At the r2SCAN meta-GGA level, BaH4I2O10·2H2O (space group C2/c) shows a calculated E$_{g}$ (direct) of 2.94 eV and a calculated band gap in the presence of spin-orbit coupling of 2.94 eV.
According to HSE06 hybrid DFT, Cs$_{2}$CaEuBi$_{2}$ (space group P-4m2) has a calculated E$_{g}$ (direct) of 1.49 eV.
At the HSE06 hybrid DFT level, CsKGeS3 (space group C2/m) shows a calculated E$_{g}$ (direct) of 3.45 eV and a calculated band gap in the presence of spin-orbit coupling of 3.36 eV.
At the HSE06 hybrid DFT level, CuHg$_{2}$AlTe$_{4}$ (space group Pmn2$_{1}$) shows a calculated E$_{g}$ (direct) of 1.01 eV, a calculated band gap in the presence of spin-orbit coupling of 0.77 eV and a calculated spin-orbit-corrected direct band-gap energy of 0.77 eV.
At the HSE06 hybrid DFT level, K$_{3}$ScPu$_{2}$S$_{6}$ (space group C2/m) shows a calculated E$_{g}$ (direct) of 2.52 eV.
According to HSE06 hybrid DFT, Rb$_{2}$PBr$_{5}$ (space group I4mm) has a calculated E$_{g}$ (direct) of 3.36 eV and a calculated band gap in the presence of spin-orbit coupling of 3.03 eV.
According to HSE06 hybrid DFT, RbMgZnBr$_{5}$ (space group C2/c) has a calculated E$_{g}$ (direct) of 4.73 eV, a calculated band gap in the presence of spin-orbit coupling of 4.58 eV and a calculated spin-orbit-corrected direct band-gap energy of 4.58 eV.
At the HSE06 hybrid DFT level, Na$_{2}$HgZnBr$_{6}$ (space group R32) shows a calculated E$_{g}$ (direct) of 3.66 eV, a calculated band gap in the presence of spin-orbit coupling of 3.54 eV and a calculated spin-orbit-corrected direct band-gap energy of 3.54 eV.
According to HSE06 hybrid DFT, K$_{3}$InP$_{2}$ (space group Ibam) has a calculated E$_{g}$ (direct) of 1.65 eV and a calculated band gap in the presence of spin-orbit coupling of 1.63 eV.
At the r2SCAN+U level, YCr$_{4}$Cm$_{3}$O$_{12}$ (space group Pm) shows a calculated E$_{g}$ (direct) of 2.87 eV and a calculated band gap in the presence of spin-orbit coupling of 2.67 eV.
According to HSE06 hybrid DFT, Tl$_{2}$CdNp$_{3}$O$_{12}$ (space group C2/m) has a calculated E$_{g}$ (direct) of 2.91 eV.
At the HSE06 hybrid DFT level, Cs$_{2}$CO$_{3}$ (space group P6$_{3}$/mmc) shows a calculated E$_{g}$ (direct) of 4.89 eV and a calculated band gap in the presence of spin-orbit coupling of 4.89 eV.